formula; space group; case; method; E(ε) − E(0) [meV atom⁻¹]; average in-plane stress (σxx + σyy)/2 (tensile > 0) [GPa]
MoSTe; P3m1; (0001) in-plane biaxial strain of +2%; rVV10; 9.993; 3.489